Within Boltzmann equation in r2SCAN+rVV10, Na4BeP2 [R-3m] is found to have an average κ_lat (r2SCAN+vdW, 300 K) of 2.88 W/m-K.